First-principles data

Formula, Case, Method, Length of the new O-H bond in the product [Å], Length of the new N-H bond in the product [Å]
"alpha-cristobalite SiO2 (101) surface, single silanol coverage 4.9 /nm²", "reaction O-SiH2(NHtBu)* → O-SiH2(NH2)* + Me2C=CH2 (alkene elimination; following O-H* + SiH2(NHtBu)2 → O-SiH2(NHtBu)* + tBuNH2; the grafted Si is bonded to one O of the surface), 1.63 nm² slab cell", r²SCAN+rVV10, 1.00, 1.02